First-principles data

r2SCAN shifted to the HSE06 gap gives SiO2 (Ia-3d) an E_onset (direct absorption, α = 10/μm) of 9.44 eV, a linear absorption coefficient (direct transitions, 589 nm) of 0.00 per μm and an ideal PCE at 0.5 μm absorber thickness (direct transitions only) of 0.0 %.

r²SCAN predicts that ZrNb2C2 (Immm) has a mean atoms-in-molecules (AIM) charge on Zr of 1.65 e, a mean atoms-in-molecules (AIM) charge on Nb of 1.21 e and a mean atoms-in-molecules (AIM) charge on C of -2.03 e.

r²SCAN predicts that K5TlMo4O16 (P2/m) has a nearest-neighbour Mo–O distance of 1.72 Å, a nearest-neighbour Tl–O distance of 2.22 Å and a nearest-neighbour K–O distance of 2.57 Å.

r2SCAN+rVV10 predicts that KCeInSe3 (P21/m) has a mean atoms-in-molecules (AIM) charge on K of 0.82 e, a mean atoms-in-molecules (AIM) charge on Ce of 1.82 e, a mean atoms-in-molecules (AIM) charge on In of 0.61 e and a mean atoms-in-molecules (AIM) charge on Se of -1.09 e.

r²SCAN gives Sr2AgSn (P4/mmm) an unscreened Drude plasma energy of 4.69 eV, a smallest eigenvalue of the unscreened plasma frequency tensor of 2.50 eV, a lowest volume plasmon energy E_p of 10.66 eV, a plasmonic figure of merit −ε′/ε″ at 633 nm of 0.17, a fraction of incident sunlight absorbed by an opaque specimen of 37 % and a visible transmittance T_vis at a film thickness of 10 nm of 35 %.

r2SCAN+rVV10 predicts that Cs2MgZnCl6 (R-3m) has an average atomic basin volume of cesium from Bader analysis of 34.7 Å3, an average atomic basin volume of magnesium from Bader analysis of 5.5 Å3, an average atomic basin volume of zinc from Bader analysis of 10.3 Å3 and an average atomic basin volume of chlorine from Bader analysis of 29.1 Å3.

r2SCAN+rVV10 gives MnPd2Te6 (C2/m) a Mn 3d partial density of states at the Fermi level per eV per Mn atom of 0.28, a Pd 4d partial density of states at the Fermi level per eV per Pd atom of 0.18, a Te 5s partial density of states at the Fermi level per eV per Te atom of 0.012 and a Te 5p partial density of states at the Fermi level per eV per Te atom of 0.45.

r²SCAN gives SrMg2(AsO4)2 (P-1) an electric field gradient V_zz at Sr of 7.32 ×10²¹ V/m², an asymmetry parameter η of the Sr EFG tensor of 0.75, an absolute value of the nuclear quadrupole coupling constant of strontium of 54.0 MHz and a highest ν_NQR(Sr) of 8.57 MHz.